DFT results

* Fr2LiNaSe2 in P-4m2, No. 115, ε_[100] = -3%, uniaxial: TASK theoretical band gap 4.18 eV
* C12H18Cd2Cl4N6S2 in P-1: B3PW91 theoretical band gap 4.65 eV
* Co4Pd in I4/mmm, No. 139: PET-OMat-S (machine-learned potential) bulk modulus 161 GPa
* AgAl5CuPt in P3m1, No. 156: SCAN theoretical band gap 0.00 eV
* InN6Sc4Y in P3m1, No. 156: HSE06 lattice constant a 3.249 Å, lattice constant c 15.79 Å, density 5.381 g/cm³, mean distance to the nearest neighbour 2.277 Å
* Pt2Al in Pnma, +2.4% biaxial strain in the (010) plane: r²SCAN volume 14.9 Å³/atom
* Ni3Pb4Pt2 in P3m1, No. 156: HSE06 volume 18.8 Å³/atom
* SeSiTa2Te in P3m1, No. 156, ε_[1-100] = +1%, uniaxial: r2SCAN+D3(BJ) mean transverse strain -0.231 %
* Co4Ga3Ge in R-3m, No. 166: r²SCAN volume 11.7 Å³/atom
* AlHg2NaS4 in I-42m, No. 121: r²SCAN volume 24.3 Å³/atom
* AlCu4Li in C2/m, No. 12, ε_[001] = +2%, uniaxial: vdW-DF2 volume 13.6 Å³/atom
* SmCuGe in P4/nmm: N12 (remark: not the ground state; doubtful: it includes the strain energy of another functional's geometry) energy of formation -0.52 eV/atom
* LiLuRhSb in F-43m, No. 216, constrained to the LiScRhSb lattice: HISS mean electron mass 0.32 m_e
* Ag2CdSiS4 in I-42m: PBEsol elastic Debye temperature 238.4 K
* monoclinic benzene (C6H6) in P21/c, No. 14, under 1 GPa: rVV10 (remark: without LO-TO splitting) top optical phonon 3124 cm-1
* nickel disilicide in C2/m, No. 12, constrained to the PtSi2 lattice: MS-B86bl density of states within about 0.2 eV of the Fermi level 0.315 states/eV per atom